{"formula": "amorphous SiO2 with 4.1 OH groups/nm²", "case": "O atom (bonded to H, and to Si of the surface; donating an H bond to O) of intact adsorbed OH, coverage 0.69 × 10¹⁴ cm⁻²", "xc": "HSE06 ΔSCF on r²SCAN+rVV10 geometries", "remark": "not checked against measurements; one small patch, and a learned potential made the glass; the surface is metastable, as it has a lower form; a bond of the surface opens", "ΔEB(O 1s) relative to O bound to 2 H in H2O(g) [eV]": -2.09}
{"formula": "atomic N adsorbed on fluorinated anatase TiO2(001), with 4.7 terminal F per nm²", "case": "coverage 0.78 per nm²", "xc": "rev-vdW-DF2//r²SCAN+rVV10", "remark": "not checked against measurements; the real surface's reconstruction is left out; a bond of the surface opens", "ΔE_ads (negative means binding) [eV]": -2.16, "adsorption energy E_ads, with ½ E(N2) as the adsorbate reference [eV]": 3.00}
{"formula": "amorphous Ga-Zn oxide (Ga:Zn = 1:5)", "case": "O atom (bonded to 4 Zn at 1.94 to 2.03 Å), defect-free, quenched sample 4", "xc": "r²SCAN with semicore states", "remark": "such values missed their lab check; a learned potential made the glass", "¹⁷O quadrupolar coupling constant C_Q [MHz]": -2.54}
{"formula": "reaction H2O* + O* → 2 OH* on Al/Cu-terminated θ-CuAl2(101)", "xc": "rev-vdW-DF2", "length of the breaking O-H bond in the transition state [angstrom]": 1.31, "H-O separation at the saddle point for the nascent bond [angstrom]": 1.15, "transition-state imaginary-mode wavenumber with immobile slab atoms, sign dropped [cm-1]": 208, "Q_ads^TS (Bader, net) [e]": -1.88, "ZPVE correction to the forward barrier height [eV]": -0.08}
{"formula": "NbB2", "sg": "P6/mmm", "case": "interstitial Ta diffusion", "xc": "r2SCAN", "remark": "not checked against measurements; the ideal crystal is unstable in this method", "migration barrier within the (001) plane [eV]": 1.32, "upper bound on the migration barrier for three-dimensional diffusion [eV]": 2.27, "formation energy of the highest transition state for Ta migration, referenced to bulk Ta [eV]": 12.55}
{"formula": "hafnon (HfSiO4)", "case": "Y-for-Hf substitution complexed with a H interstitial (Y_Hf–H_i), charge +1, spin 1/2, about C1 symmetry, nucleus: Hf with 8 O at 2.05 to 2.30 Å, 2.18 Å from the atom with the most spin", "xc": "HSE06", "remark": "the isotropic part lacks core polarization", "isotropic component of the ¹⁷⁷Hf hyperfine tensor [MHz]": -17.3, "dipolar ¹⁷⁷Hf hyperfine coupling constant T (A∥ = a_iso + 2T) [MHz]": -0.72}
{"formula": "gaseous PtOF", "case": "name: fluorooxoplatinum", "xc": "binary-encounter-Bethe (BEB) theory on G0W0 levels//ωB97X-D3(BJ)", "remark": "not checked against measurements; a ground state's spin is unsure", "total cross section for ionization by electron impact at 100 eV [Å²]": 8.54, "total cross section for ionization by electron impact at 200 eV [Å²]": 7.39, "total cross section for ionization by electron impact at 500 eV [Å²]": 4.68, "total cross section for ionization by electron impact at 1000 eV [Å²]": 2.93}
{"formula": "Mo2N", "sg": "I4_1/amd", "case": "Fe interstitial (Fe_i)", "xc": "r2SCAN", "remark": "not checked against measurements; the host's order may not be its lowest; the perfect host can distort, which makes this less sure; the ideal crystal is unstable in this method", "E_sol(Fe) vs. bulk Fe [eV]": 3.79}